C$_{3}$Nb$_{2}$Ta (Immm), [010]–[100] shear strain: +4.5% by r2SCAN+rVV10 => calculated VBM–CBM gap 0.00 eV
CdSiSeTe2 (R3m) by DFT-LDA => calculated VBM–CBM gap 0.00 eV